crystal	symmetry	functional	elastic constant C44 [GPa]	Poisson's ratio (Hill average)	longitudinal speed of sound in a polycrystal [km/s]	transverse speed of sound in a polycrystal [km/s]	elastic Debye temperature [K]
Ag$_3$Pt	P6$_3$/mmc, no. 194	PET-OMAD-S (machine-learned potential)	43.64	0.349	3.921	1.888	250.2